Simulation summary

bare Ni(111), ordered monolayer of the alkyne C12H5F17 (R-C≡CH → RCC* + ½ H2, R = 1H,1H,2H,2H-perfluorodecyl), 3.21 molecules per nm², 1 per cell; rev-vdW-DF2 (remark: this kind of calculation missed its lab check); ML thickness (top atom of uncoated substrate to top atom of film, leaving out H) 12.0 Å
bare CoSi2(111), ending in a Si-Co-Si trilayer, ordered monolayer of the thiol C8H18S (R-SH → RS* + ½ H2, R = octyl), 3.28 molecules per nm², 2 per cell; rev-vdW-DF2 (remark: this kind of calculation missed its lab check); ML thickness (top atom of uncoated substrate to top atom of film, leaving out H) 7.6 Å
adsorbate-free RuAl(110), ordered monolayer of the carboxylic acid C19H38O2 (R-COOH → RCOO* + ½ H2, R = octadecyl), 3.99 molecules per nm², 1 per cell; rev-vdW-DF2 (remark: this kind of calculation missed its lab check; r2SCAN+rVV10's magnetism here may be an artefact); ML thickness (top atom of uncoated substrate to top atom of film, leaving out H) 18.8 Å